Simulation summary

1. Hf2PdH2 in #139: DFT-HSE06 density of states within about 0.2 eV of the Fermi level 0.583 states/eV per atom
2. Hf2CoAu in #11: DFT-PBEsol density of states within about 0.2 eV of the Fermi level 0.574 states/eV per atom
3. InGa3 in #139, (100) face, 4.1 Å film: DFT-PBEsol (remark: doubtful) density of states within about 0.2 eV of the Fermi level 0.398 states/eV per atom
4. Mn2Ag2AlS6 in C2/m, (010) surface, 5.1 Å film: DFT-r2SCAN density of states within about 0.2 eV of the Fermi level 0.236 states/eV per atom, spin polarisation near the Fermi level 99.93 %, largest spin moment on one atom 3.469 μB
5. Sr3Ca5 in #166, (11-20) face, 10.0 Å film: DFT-r2SCAN (remark: doubtful) density of states within about 0.2 eV of the Fermi level 1.454 states/eV per atom
6. RbKN4 in #12, (010) face, 6.7 Å film: DFT-r2SCAN density of states within about 0.2 eV of the Fermi level 0.676 states/eV per atom
7. Ag2Zn3Ga2 in #12: DFT-PBEsol (remark: doubtful: it relaxed to a cell whose proportions differ from the given one's by over 8%) density of states within about 0.2 eV of the Fermi level 0.309 states/eV per atom
8. Mo in Pm-3n, (001) surface, 5.6 Å film: MS0 density of states within about 0.2 eV of the Fermi level 1.371 states/eV per atom
9. TaPt in Pmma, (001) surface, 5.0 Å film: r2SCAN+SOC density of states within about 0.2 eV of the Fermi level 0.949 states/eV per atom
10. V8Ru in #139, (110) face, 6.3 Å film: r2SCAN+SOC (remark: doubtful) density of states within about 0.2 eV of the Fermi level 1.297 states/eV per atom
11. NaFe2Sb2 in #139: DFT (LDA) density of states within about 0.2 eV of the Fermi level 0.511 states/eV per atom, spin polarisation near the Fermi level 12.27 %, largest spin moment on one atom 2.216 μB
12. ZrTi6Ge4 in #166, (0001) face, 7.0 Å film: DFT-PBEsol density of states within about 0.2 eV of the Fermi level 1.329 states/eV per atom
13. BaZnGa in #62, (010) face, 7.3 Å film: DFT-HSE06 density of states within about 0.2 eV of the Fermi level 0.623 states/eV per atom
14. CaRhSi in #129, (100) face, 14.3 Å film: DFT-HSE06 density of states within about 0.2 eV of the Fermi level 0.398 states/eV per atom
15. YCo2Si2 in I4/mmm: HISS density of states within about 0.2 eV of the Fermi level 0.201 states/eV per atom
16. W2Si in #70, (010) face, 8.4 Å film: DFT-r2SCAN density of states within about 0.2 eV of the Fermi level 0.677 states/eV per atom
17. La2Pd2Sn in P4/mbm: DFT-PBEsol density of states within about 0.2 eV of the Fermi level 0.682 states/eV per atom
18. HfTiAsP in #164, (11-20) face, 9.0 Å film: DFT-PBEsol density of states within about 0.2 eV of the Fermi level 0.582 states/eV per atom
19. U2Ru2Sn in #127: DFT-PBEsol density of states within about 0.2 eV of the Fermi level 1.582 states/eV per atom
20. Ba2PdGe in #160: HISS density of states within about 0.2 eV of the Fermi level 0.419 states/eV per atom, mean Fermi velocity 4.235 10⁵ m/s
21. LaNiGa in #194, (11-20) face, 8.5 Å film: MS0 density of states within about 0.2 eV of the Fermi level 0.819 states/eV per atom
22. Au2Cu2Sn3Bi in #156, (11-20) face, 10.7 Å film: DFT-r2SCAN density of states within about 0.2 eV of the Fermi level 0.435 states/eV per atom
23. TaNbWSi6 in #42, (100) face, 6.9 Å film: DFT-r2SCAN density of states within about 0.2 eV of the Fermi level 0.559 states/eV per atom
24. In5As2Sb3 in #12, (110) face, 7.8 Å film: DFT-r2SCAN (remark: doubtful: the cells may differ in a second way, such as a distortion that only some of them made, so their differences needn't come from the stated change) density of states within about 0.2 eV of the Fermi level 0.178 states/eV per atom
25. Rh7Al3 in #12, (100) face, 12.8 Å film: r2SCAN-L density of states within about 0.2 eV of the Fermi level 0.993 states/eV per atom
26. HfVGa, film with its surfaces parallel to the (100) planes, about 9 Å thick (on the ordered crystal's own axes), with In for the outermost Ga: optB86b-vdW density of states within about 0.2 eV of the Fermi level 1.054 states/eV per atom
27. AuTe2Cl in #8, (010) face, 6.0 Å film: vdW-DF2 (remark: doubtful) density of states within about 0.2 eV of the Fermi level 0.352 states/eV per atom
28. La3Co2Ge4 in #12, (010) face, 8.3 Å film: DFT-PBEsol density of states within about 0.2 eV of the Fermi level 0.912 states/eV per atom
29. RuPt4Pd3 in #139, (100) face, 9.7 Å film: DFT-r2SCAN density of states within about 0.2 eV of the Fermi level 1.587 states/eV per atom
30. FrRbO4 in #12, (010) face, 6.4 Å film: r2SCAN+D3(BJ)-ATM density of states within about 0.2 eV of the Fermi level 2.155 states/eV per atom
31. Ru5Rh in #187, (11-20) face, 4.0 Å film: DFT-PBEsol density of states within about 0.2 eV of the Fermi level 1.624 states/eV per atom
32. ZrCoBC, film with its surfaces parallel to the (100) planes, about 10 Å thick (on the ordered crystal's own axes): DFT-PBEsol density of states within about 0.2 eV of the Fermi level 0.505 states/eV per atom